DFT results

DFT (PBE) run on GaAl7N8 (P3m1), at 4.5 GPa finished: volume strain ε_V = -2.224 %
rSCAN run on CoSe (#194), external pressure of 6 GPa finished: calculated E_gap = 0.00 eV
PET-OMat-S (machine-learned potential) run on SrZrN2 (R-3m) finished: bulk modulus B = 145 GPa
r2SCAN meta-GGA run on InGa3Al2N6 (#6), uniaxially strained by +2% along [010] finished: d_max from Al to its first coordination shell = 1.949 Å, average strain perpendicular to the loading direction = -0.520 %